Calculated properties

| Compound | Case | Functional | Remark | Energy of the separated products relative to the separated reactants [eV] | ΔE_rxn from the separated reactants to the separated products, at the most favourable site found [eV] | E(adsorbed products) − E(separated reactants), before desorption [eV] |
|---|---|---|---|---|---|---|
| hydroxylated monoclinic HfO2(-111) surface with terminal and bridging OH densities of 2.3 and 2.3 nm⁻², respectively | reaction O-H* + Mn(EtCp)2 → O-Mn(EtCp)* + EtCpH (first ligand exchange), 1.31 nm² supercell | ωB97M-V//r2SCAN+rVV10 | not checked against measurements; the gas's spin state is unsure | -1.11 | -1.28 | -1.67 |